| Compound | Space group | Method | Cell volume per atom [Å³ per atom] |
|---|---|---|---|
| InAl5N6 | P31m | PBEsol+D3 | 11 |